crystal & system & functional & remark & result \\
\hline
GaMe3 adsorbed on Si(111), with one H on each top Si atom & coverage 0.87 per nm², intact & ωB97M-V//r²SCAN+rVV10 & not checked against measurements & adsorption energy, negative when adsorption is favourable -0.40 eV \\
PH3 adsorbed on bare RuAl(110) & coverage 1.00 per nm², intact & vdW-DF2 & the same calculation in r2SCAN+rVV10 missed its lab check; at best metastable, as a reacted form is lower in r2SCAN+rVV10 & adsorption energy, negative when adsorption is favourable -1.18 eV \\
Cl2 adsorbed on bare monoclinic HfO2(-111) & coverage 0.76 per nm², intact & RPBE-D3//r²SCAN+rVV10 & not checked against measurements; at best metastable, as a reacted form is lower in r2SCAN+rVV10 & adsorption energy, negative when adsorption is favourable -0.53 eV \\
SiMe3(NMe2) adsorbed on bare α-Al2O3(0001) & 0.73 intact molecules per nm² & RPBE-D3//r²SCAN+rVV10 & not checked against measurements & adsorption energy, negative when adsorption is favourable -2.26 eV \\
hexafluoroacetylacetone (enol) adsorbed on Si0.5Ge0.5(100)-(2×1), with one Cl on each dimer atom & coverage 0.82 per nm², intact & rev-vdW-DF2//r²SCAN+rVV10 & not checked against measurements; one random arrangement of the alloy & adsorption energy, negative when adsorption is favourable -0.35 eV \\
SiH3Me adsorbed on α-cristobalite SiO2(101) with 4.9 single silanols per nm² & 0.61 intact molecules per nm² & HSE06-D3//r²SCAN+rVV10 & the same calculation in r2SCAN+rVV10 missed its lab check & adsorption energy, negative when adsorption is favourable -0.37 eV \\
HCl adsorbed on bare β-Ga2O3(010) & coverage 0.73 per nm², intact & RPBE-D3//r²SCAN+rVV10 & not checked against measurements; the surface is metastable, as it has a lower form; at best metastable, as a reacted form is lower in r2SCAN+rVV10 & adsorption energy, negative when adsorption is favourable -0.21 eV \\
CF$_3$COOH on hydroxylated monoclinic ZrO$_2$($\bar{1}$11) with 4.5 bridging OH per nm² & 0.75 intact molecules per nm² & RPBE-D3//r²SCAN+rVV10 & not checked against measurements; at best metastable, as a reacted form is lower in r2SCAN+rVV10; a bond of the surface opens & adsorption energy, negative when adsorption is favourable -0.75 eV \\
Si2Cl6 adsorbed on bare TiN(100) & coverage 0.86 per nm², intact & r²SCAN+rVV10 & this method missed its lab check; partly dissociated, with a bond stretched by over 18% & adsorption energy, negative when adsorption is favourable -3.06 eV \\
AlMe3 adsorbed on amorphous Si3N4 with 4.3 NH2 and 4.3 NH per nm² & coverage 0.86 per nm², intact & RPBE-D3//r²SCAN+rVV10 & not checked against measurements; one small patch, and a learned potential made the glass; counts from the monomer, though the vapour can be largely dimers; the surface is metastable, as it has a lower form & adsorption energy, negative when adsorption is favourable -1.50 eV \\
SiMe4 adsorbed on Ru(0001), with a full layer of H in fcc hollows & coverage 0.99 per nm², intact & rev-vdW-DF2 & not checked against measurements & adsorption energy, negative when adsorption is favourable -0.34 eV \\
Hf(OiPr)4 adsorbed on W(110), with half a layer of O in threefold hollows (2×1) & coverage 0.59 per nm², intact & rev-vdW-DF2 & not checked against measurements; counts from the monomer, though the vapour can be largely dimers & adsorption energy, negative when adsorption is favourable -2.49 eV \\
atomic I adsorbed on Si-terminated hexagonal MoSi2(10-11) & - & RPBE//rev-vdW-DF2 & the same calculation in rev-vdW-DF2 missed its lab check; the surface itself rearranges & surface binding energy of the adsorbate, E$_b$ (negative if bound) -2.03 eV; formation energy w.r.t. HI(g) + H$_2$(g) -1.00 eV \\
Si$_2$Cl$_6$ on a clean germanium (100) surface, p(2×2) reconstruction with asymmetric (buckled) dimers & 0.78 intact molecules per nm² & ωB97M-V//r²SCAN+rVV10 & the same calculation in r2SCAN+rVV10 missed its lab check; at best metastable, as a reacted form is lower in r2SCAN+rVV10 & adsorption energy, negative when adsorption is favourable -0.92 eV \\
SiH$_2$Cl$_2$ on pristine rutile-type SnO$_2$(110) & 0.78 intact molecules per nm² & ωB97M-V//r²SCAN+rVV10 & not checked against measurements; depends on the slab's thickness; at best metastable, as a reacted form is lower in r2SCAN+rVV10 & adsorption energy, negative when adsorption is favourable -1.25 eV \\
WCl5 adsorbed on amorphous InGaZnO4 with 6.9 OH per nm² & coverage 0.86 per nm², intact & rev-vdW-DF2//r²SCAN+rVV10 & not checked against measurements; one small patch, and a learned potential made the glass; the surface is metastable, as it has a lower form; a bond of the surface opens & adsorption energy, negative when adsorption is favourable -2.83 eV \\
SiH$_3$(NiPr$_2$) on fluorinated wurtzite ZnO(10$\bar{1}$0) with 11.9 F/nm² & 0.75 intact molecules per nm² & ωB97M-V//r²SCAN+rVV10 & not checked against measurements; the surface is metastable, as it has a lower form; a bond of the surface opens & adsorption energy, negative when adsorption is favourable -1.36 eV \\
CHF3 adsorbed on hydroxylated bixbyite Y2O3(111), with 3.1 bridging OH per nm² & coverage 0.52 per nm², intact & r²SCAN+rVV10 & not checked against measurements & adsorption energy, negative when adsorption is favourable -0.59 eV \\
N$_2$ adsorption complex on clean Mo(110) & 0.89 intact molecules per nm² & rev-vdW-DF2 & the same calculation in r2SCAN+rVV10 missed its lab check & adsorption energy, negative when adsorption is favourable -1.62 eV \\
benzotriazole adsorbed on bare Rh(111) & 1.01 intact molecules per nm² & rev-vdW-DF2 & the same calculation in r2SCAN+rVV10 missed its lab check & adsorption energy, negative when adsorption is favourable -2.59 eV \\
AlEt3 adsorbed on bare Co(0001) & 1.19 intact molecules per nm² & r²SCAN+rVV10 & this method missed its lab check; partly dissociated, with a bond stretched by over 18%; counts from the monomer, though the vapour can be largely dimers; at best metastable, as a reacted form is lower in r2SCAN+rVV10 & adsorption energy, negative when adsorption is favourable -1.96 eV \\
AlClF2 adsorbed on Al/Ir-terminated IrAl(110) & - & rev-vdW-DF2 & this method missed its lab check & surface binding energy of the adsorbate, E$_b$ (negative if bound) -2.21 eV; ΔE$_f$ [Al(s), HCl(g), HF(g), H$_2$(g) reference] -5.69 eV \\
Si-terminated C49-TiSi$_2$(021) slab (cell edges a < c < b) with adsorbed SiF$_3$I & - & r²SCAN+rVV10//rev-vdW-DF2 & the same calculation in rev-vdW-DF2 missed its lab check & surface binding energy of the adsorbate, E$_b$ (negative if bound) -0.33 eV; formation energy (gas-phase reference states: HF, SiH$_4$, HI, H$_2$) -5.07 eV \\
SiPh(OMe)3 adsorbed on bare β-Mo2N(001) & 0.69 intact molecules per nm² & rev-vdW-DF2 & the same calculation in r2SCAN+rVV10 missed its lab check; the surface is metastable, as it has a lower form & adsorption energy, negative when adsorption is favourable -4.00 eV \\
adsorbed Al(C5H7O2)Cl$_2$ on the mixed Al–Co-terminated (110) facet of CoAl & acac: acetylacetonate & optB88-vdW//rev-vdW-DF2 & the same calculation in rev-vdW-DF2 missed its lab check & surface binding energy of the adsorbate, E$_b$ (negative if bound) -2.00 eV; formation energy (reference states: Al(s), CH$_4$(g), H$_2$O(g), HCl(g), H$_2$(g)) -1.33 eV \\
Si$_2$H$_6$ on the mixed cobalt/silicon-terminated CoSi (100) surface & - & optB88-vdW//rev-vdW-DF2 & the same calculation in rev-vdW-DF2 missed its lab check; some starts fell apart, so it may be short-lived & surface binding energy of the adsorbate, E$_b$ (negative if bound) -2.06 eV; formation energy w.r.t. SiH$_4$(g) + H$_2$(g) -1.92 eV \\
ZrCl$_4$/AlN(0001) with NH$_2$ and NH$_3$ on the top-layer Al atoms in a 3:1 ratio & 1.00 intact molecules per nm² & r²SCAN+rVV10 & not checked against measurements; the slab has an unscreened polarization field & adsorption energy, negative when adsorption is favourable -1.73 eV \\
Si(CH3)3N(CH3)2(ads) on clean Cu(111) & 1.14 intact molecules per nm² & vdW-DF2 & the same calculation in r2SCAN+rVV10 missed its lab check & adsorption energy, negative when adsorption is favourable -0.58 eV \\
Ti(OiPr)4 adsorbed on a free monolayer of MoS2, with one top S in 16 missing & coverage 0.72 per nm², intact & rev-vdW-DF2//r²SCAN+rVV10 & not checked against measurements & adsorption energy, negative when adsorption is favourable -1.03 eV \\
Hf(NMe2)4 adsorbed on bare RuO2(110) & 0.85 intact molecules per nm² & r²SCAN+rVV10 & this method missed its lab check; partly dissociated, with a bond stretched by over 18%; the slab's magnetism is unchecked; the slab's magnetism is probably much exaggerated; at best metastable, as a reacted form is lower in r2SCAN+rVV10 & adsorption energy, negative when adsorption is favourable -4.80 eV \\
SiMe3Cl adsorbed on θ-TaN(0001), with a full layer of NH in the places of the next N & coverage 1.12 per nm², intact & vdW-DF2 & not checked against measurements; an idealized termination & adsorption energy, negative when adsorption is favourable -0.44 eV \\
ZnEt2 adsorbed on bare MgO(100) & coverage 0.71 per nm², intact & r²SCAN+rVV10 & not checked against measurements & adsorption energy, negative when adsorption is favourable -0.94 eV \\